At the r²SCAN level, InGeAsS in R3m shows a volume of 26 Å³/atom.